Calculated properties

VSiO₄ in I4₁/amd, tetragonal by r2SCAN meta-GGA → calculated density 4.15 g/cm^3, signed distance to the hull of all other phases (positive above) 246 meV/atom, cohesion energy 6.03 eV/atom
Ag₂BeGeTe₄ in I-4, tetragonal by HSE06+D3 → total magnetic moment per atom 0.00 μB per atom
CaMg30VO32 in P4/mmm by Boltzmann equation in r²SCAN+U (remark: without scattering by spins) → ratio of κ_ph along the most conductive direction to that along the least conductive (300 K, Boltzmann equation, r²SCAN+U) 1.03, lattice thermal conductivity along the least conductive direction at room temperature (r2SCAN+U) 28.5 W/m·K, r2SCAN+U BTE lattice thermal conductivity κ_lat at room temperature, averaged over x, y and z 29.03 W/m·K
PdSeO4 in C2/c by HSE06 hybrid DFT → lattice contribution to the thermal conductivity at room temperature, maximum over all directions (Boltzmann transport, HSE06) 8.68 W/m·K
AgMg₂AlS₄ in I-42m, tetragonal, (101) slab by r²SCAN+rVV10 → surface energy 0.78 J m⁻²
α-GeTe in R3m, (0001) surface by r²SCAN+D4 (remark: may be polar) → surface energy 0.35 J m⁻²
SnSbTe₃ in P2₁/m, monoclinic by r²SCAN+rVV10 → phonon mean free path at 50% cumulative lattice thermal conductivity at room temperature (BTE, r2SCAN) 26.6 nm, four-phonon contribution to the total scattering rate of heat-carrying phonons at room temperature (BTE, r2SCAN) 7.6 %
C40 NbSi2 in P6222 by r2SCAN meta-GGA → r2SCAN electron-phonon resistivity at room temperature in the lowest-resistivity direction 21.36 uOhm cm, ratio of the largest to the smallest principal resistivity calculated with r2SCAN 1.86, phonon contribution to the resistivity at 77 K (Ziman formula, r2SCAN meta-GGA) 2.49 uOhm cm, phonon-limited temperature coefficient of resistivity α (r2SCAN, 300 K) 0.411 % per K, Drude relaxation time at room temperature (r2SCAN) 13.2 fs, intraband plasma energy at the r2SCAN level 3.47 eV; vs measured: plasma energy = 2.3 eV (optical)
MgZrO₃ in R-3, rhombohedral by r2SCAN meta-GGA → mean atomic volume 11.6 Å³/atom
Tb₄Ni₃Rh in Pmm2, orthorhombic by phonons alone in r²SCAN, at 300 K → conduction-electron mean free path at room temperature calculated with r2SCAN plus any correction for spin-orbit interaction 4.2 nm, phonon-limited electrical resistivity at room temperature (r2SCAN, including any spin-orbit correction) 37.59 uOhm cm
SiTe in Cmc2₁, orthorhombic by r²SCAN+D4 → total magnetic moment per atom 0.00 μB per atom
FeSb₃O₇ in P2₁, monoclinic by HSE06 hybrid DFT → calculated direct band gap 2.66 eV
Sc₅S₇ in C2/m, monoclinic by GGA-PBEsol → heat of formation -1.98 eV/atom
Cr2F5 in C2/c by r²SCAN+rVV10 → bulk modulus B_0 54 GPa
Ni₂IO₆ in Pnnm, orthorhombic by r²SCAN+U → mean atomic volume 10.9 Å³/atom
Ti₂InC MAX phase by phonons alone in r²SCAN, at 300 K → conduction-electron mean free path at room temperature calculated with r2SCAN plus any correction for spin-orbit interaction 18.3 nm, phonon-limited electrical resistivity at room temperature (r2SCAN, including any spin-orbit correction) 11.87 uOhm cm
Magnéli phase V₄O₇ by r²SCAN+U → highest magnetic moment on any atom 1.43 μ_B, volume magnetization μ_0M 0.63 T, ferromagnetic stabilization energy relative to the lowest competing magnetic order 7 meV per magnetic atom
CdAlSbTe in R3m, rhombohedral by r²SCAN's bands fitted to HSE06's (with spin-orbit coupling) → E_CBM − E_VBM of the bands used (HSE06+SOC) 1.52 eV
Ag₂FeSnTe₄ in I-42m, tetragonal by r2SCAN meta-GGA → calculated energy band gap 0.13 eV
fcc Ru by r2SCAN meta-GGA → bulk modulus B_0 334 GPa; vs measured: Ru (P63/mmc): bulk modulus = 320.8 GPa (298 K, isothermal)
La7Ni3 in P63mc by GGA-PBEsol → bulk modulus B_0 45 GPa
La₅AsS₄ in I4/mmm, tetragonal, (110) slab by r2SCAN meta-GGA → surface energy 0.64 J m⁻²
La₂ZnO₄ in Cmce, orthorhombic by r2SCAN meta-GGA → G-modulus 63 GPa, E 163 GPa
Na₃TeF in Pm-3m, cubic, temperature: 900, carriers: holes, doping: 19 by phonons at Γ and the response to a field (r²SCAN+rVV10) → total (electronic + ionic) dielectric constant passed to AMSET 8.8, effective polar optical phonon energy ħω_po 30 meV